RPBE at r²SCAN's lattice run on ZrSiO4 (space group I41/amd), P on Si's site next to a vacancy of Zr, charge -1, C1 symmetry finished: mean P–O distance (defect P to 2 O neighbours) = 1.518 Å, O–O bond length at the defect = 1.497 Å